With r2SCAN meta-GGA, we obtain for CdNi4Pr (space group F-43m, no. 216) (remark: metallic, and in good metals electrons carry most of the heat) a bulk modulus divided by modulus of rigidity of 2.44, a longitudinal wave speed c_L of 4.76 km s⁻¹, a transverse sound velocity of 2.45 km s⁻¹, an average acoustic velocity of 2.75 km s⁻¹, a characteristic Debye temperature Θ of 332 K and a minimum lattice thermal conductivity of 0.89 W m⁻¹ K⁻¹.